[HSE06] TlNiSO4 (P21/m): theoretical band-gap energy = 2.2 eV
[r2SCAN] rhombohedral Rb2Mg3PaF12 (R-3m, no. 166): theoretical band-gap energy = 1.2 eV
[HSE06] rhombohedral Tl2CdSnCl6 (R-3, no. 148): theoretical band-gap energy = 3.1 eV
[HSE06] trigonal TlCrPuO6 (P-31c, no. 163): theoretical band-gap energy = 1.7 eV
[HSE06] Tl4Pm3BiS8 (R-3m) (remark: 4f levels left out): theoretical band-gap energy = 1.6 eV
[HSE06] Tl2Nb3Br9 (C2/m): theoretical band-gap energy = 1.4 eV
[HSE06] monoclinic MgGa2Cl8 (C2/c, no. 15): theoretical band-gap energy = 5.6 eV
[HSE06] monoclinic Na3RhF7 (Cm, no. 8): theoretical band-gap energy = 2.0 eV
[r2SCAN] orthorhombic Hf2WO4(PO4)2 (Pbcn, no. 60): theoretical band-gap energy = 4.3 eV
[r2SCAN] Ca2NiRhZn (Imm2): theoretical band-gap energy = 0.0 eV
[HSE06] monoclinic Mg3H5F (P2/m, no. 10): theoretical band-gap energy = 5.2 eV
[r2SCAN] orthorhombic Sc3Zr13 (Amm2, no. 38): theoretical band-gap energy = 0.0 eV
[r2SCAN] Cs2PbTa2O7 (Imm2): theoretical band-gap energy = 3.3 eV
[r2SCAN] tetragonal Ru2NbSn (I4/mmm, no. 139): theoretical band-gap energy = 0.0 eV
[r2SCAN] tetragonal EuPd2Si2 (I4/mmm, no. 139): theoretical band-gap energy = 0.0 eV
[HSE06] K2CdZn2O4 (C2/m): theoretical band-gap energy = 2.6 eV